Simulation summary

[VOF(OH)(H2O)3] (solvent: water), octahedral, doublet by B3LYP-D4/C-PCM with 12 explicit outer waters (remark: a structure keeps a stray imaginary mode) → mean bond length from V to F 1.968 Å, mean bond length from V to oxo 1.601 Å, mean bond length from V to hydroxide 1.938 Å, mean bond length from V to water 2.154 Å, number of hydrogen bonds donated to the outer waters 7, number of hydrogen bonds accepted from the outer waters 4